Computed values

Co3NiSiGe [Pmn21], (100) surface, 5.5 Å film
functional: r2SCAN
remark: doubtful
surface energy: 2.0 J/m2

La2In(001) surface [Pnma], 19.5 Å thick
functional: BLYP
remark: doubtful: it includes the strain energy of another functional's geometry
surface energy: 0.7 J/m2

CoPtNi2(110) surface [P4mm], 3.7 Å thick
functional: r2SCAN
remark: doubtful: it includes the strain energy of another functional's geometry
surface energy: 2.2 J/m2

IrRh2Co4(100) surface [C2/m], 8.5 Å thick
functional: r2SCAN
remark: doubtful: it includes the strain energy of another functional's geometry
surface energy: 2.3 J/m2